Computed values

At the r2SCAN+rVV10 level, SbTe2Se6 (P-1, no. 2) shows a net magnetic moment of 0.00 μB/atom.

According to RPBE, the (12-31) facet of yttrium cobalt phosphide (Y2Co12P7) (P-6, no. 174) has an adsorption energy of O by RPBE of -0.898 eV.

According to r2SCAN, the point defect V_Rh (q = 0) in BaRh2Ge4S6 (Pbca, no. 61) (Rh-rich chemical potentials) has a formation energy of 3.99 eV.

At the r2SCAN level, an intermetallic VNi15Sn4(115) slab (P4/mmm, no. 123) (NSP calculation) shows a work function of 4.83 eV.

At the r2SCAN level, LaTmO3 (Pnma) shows a formation energy of -3.85 eV/atom.

At the r2SCAN level, iron aluminum silicide (FeAlSi) (I4mm, no. 107) shows a root-mean-square Fermi velocity of 4.93 10⁵ m/s, a plasma frequency along a of 3.74 eV, a plasma frequency along b of 3.74 eV and a plasma frequency along c of 1.47 eV.

According to r2SCAN, the (210) facet of titanium copper silicide (TiCuSi) (Pnma, no. 62) has a surface energy of 1.78 J/m2.

According to HSE06, calcium samarium aluminum oxide (CaSmAlO4) (I4mm, no. 107) has a formation energy of -3.30 eV/atom.

According to r2SCAN, silver tin oxide (AgSn11O24) (P2/m, no. 10) has a largest atomic moment of 0.25 μB, a magnetisation of 0.00 T and a lead of parallel spins over the best other order of -22 meV per magnetic atom.

According to r2SCAN, the point defect He_i in niobium platinum silicide (NbPtSi) (Pnma, no. 62) has a binding energy of one added He atom of -4.03 eV, a volume that one added He atom takes up of 7.0 Å³ and a change of the cell's net moment with one He atom added of 0.00 μB.

At the HSE06 level, tantala (Ta2O5) (Pmmn, no. 59) shows a calculated band gap of 3.85 eV. As measured, Ta2O5 (phase not stated) has a band gap of 3.9 eV.

According to revTPSS, Y8TcSi7O28 (Cm, no. 8) has a density of 4.09 g/cm³.